Within DFT-PBE, LuAu3Al7 [R-3c] is found to have a heat of formation of -0.49 eV per atom.

Within SCAN, MoNbS4 [Cmmm] (remark: doubtful: it includes the strain energy of another functional's geometry) is found to have a heat of formation of -0.76 eV per atom.

Within r2SCAN+rVV10, Co4GeSi3 [Pm] (remark: doubtful: it includes the strain energy of another functional's geometry) is found to have a heat of formation of -0.35 eV per atom.

Within DFT (LDA), TiMo2TaTe8 [Pmm2] (remark: doubtful: it includes the strain energy of another functional's geometry) is found to have a heat of formation of -0.36 eV per atom.

Within SevenNet-0+D3(BJ) (machine-learned potential), greenockite (CdS) is found to have a heat of formation of -0.68 eV per atom. Measurements on CdS (P63mc) find a formation enthalpy of -162 kJ/mol (α (hexagonal), 298 K).

Within SCAN, SnGe2Si3N8 [Pm] (remark: doubtful: it includes the strain energy of another functional's geometry) is found to have a heat of formation of -0.59 eV per atom.

Within PBE+D4, LiBSeTe [Pmm2] (remark: doubtful: it includes the strain energy of another functional's geometry) is found to have a heat of formation of -0.20 eV per atom.

cubic RbSnI3 was studied in DFT (r2SCAN), where its heat of formation equals -1.11 eV per atom.